Simulation summary

formula & system & theory & remark & energy of the transition state relative to the neutral site alone and a free H atom [eV] \\
\hline
regular Si-O bond near the interface of amorphous SiO2 on β-Ga2O3(-201) & 1.7 Å into the amorphous SiO2 from interface 1, total charge 0, reaction: Si-O + a free H atom → Si• + H-O & HISS & one path at one site in one model; the bonds that change differ from those named; an end point may not be fully relaxed; a higher saddle may be missing; more than one step, with one saddle converged; not checked against measurements & 1.38 \\